Calculated properties

formula & case & method & remark & lowest unoccupied energy level of the product slab with respect to vacuum, without any gaseous by-product [eV] \\
\hline
H-terminated Si(111) (one H per surface Si atom) & reaction Si-H* + AlMe3 → Si-AlMe2* + CH4 (ligand exchange on a hydrogen-ended surface), 1.15 nm² cell & r2SCAN+rVV10 & its k-points omit Γ, so the gap may be too wide & -3.37 \\